Simulation summary

* La₈Al [No. 139]: r²SCAN CIELAB lightness L* 89, a* -1, b* value 0.00, metric chroma C*ab 1